Simulation summary

crystal & symmetry & functional & bulk elastic modulus [GPa] \\
\hline
CoAl₂ & Fm-3m, no. 225 & DFT-LDA & 132 \\
Hf₂RuTiO₈ & Cmmm, no. 65 & MACE-MPA-0 (machine-learned potential) & 202 \\
La4Ru4Si3Ge & I4mm & PET-OMAD-S (machine-learned potential) & 79 \\
IrRh2Al3 & P4/mmm & hybrid DFT (HSE06) & 231 \\
Na₂AgCuSe₂ & P-6m2, no. 187 & DFT (PBEsol) & 39 \\
Ga₅AlSb₆ & C222, no. 21 & PET-OMat-S (machine-learned potential) & 47 \\
CaHgI₂ & R-3m, no. 166 & DFT (PBEsol) & 8 \\
Ge₂PtS₂Te & P3m1, no. 156 & DFT (PBEsol) & 77 \\
Zr₅Co₄Cu & P4/mmm, no. 123 & SG4 & 156 \\
Zr₃TiTa₄Si₄ & Amm2, no. 38 & PET-OMAD-S (machine-learned potential) & 153 \\
Mg₂Sc₂Ir₄B & I4/mmm, no. 139 & PET-OMat-S (machine-learned potential) & 148 \\
HfAuIn & F-43m & DFT (r2SCAN) & 127 \\
ZnSnSe3 & R-3 & DFT (PBEsol) & 32 \\
Y3ScC2 & R-3m & DFT (PBEsol) & 65 \\
ScZnGaAl & Pmmm & HISS & 91 \\
Ge₂AsP & I4₁md, no. 109 & DFT (PBEsol) & 80 \\
V₂Pd & P4/nmm, no. 129 & DFT (PBEsol) & 201 \\
Bi₂Cl₂I₃Br & P1, no. 1 & HSE06+D3(BJ) & 12 \\
YPd₂CuGa₂ & P-3m1, no. 164 & DFT (PBEsol) & 117 \\
MgMo2S4 & Fd-3m & PET-MAD-S 1.6 (machine-learned potential) & 99 \\
Hf3TeSe5 & P31m & rVV10 & 33 \\
Fr₂TlInBr₆ & Fm-3m, no. 225 & PBEsol+D3(BJ)-ATM+SOC & 22 \\
BaCdAu₂Zn & F222, no. 22 & SevenNet-l3i5 (machine-learned potential) & 47 \\
In2Al2AsSb3 & P-4m2 & PET-OMAD-S (machine-learned potential) & 49 \\